1T-hafnium diselenide, +3% [11̄00] uniaxial strain by HSE06+D3 -> effective mass of electrons 0.46 m₀
Sc4Hf2TlIn (space group P4/mmm), +0.75% biaxial strain in the (001) plane by GGA-PBEsol -> average DOS within approximately ±0.4 eV of the Fermi level 1.002 states/eV per atom, strain energy 0.717 meV per atom, mean in-plane stress σ∥ (positive = tensile) 0.582 GPa
Pd₃In₇ (space group Im3̄m) by r²SCAN (remark: doubtful) -> average DOS within approximately ±0.4 eV of the Fermi level 0.271 states/eV per atom
HgSb₂SeSCl₂ (space group Cm), (100) plane strained biaxially by -1% by DD-RSH-CAM -> computed direct gap Eg,dir 2.118 eV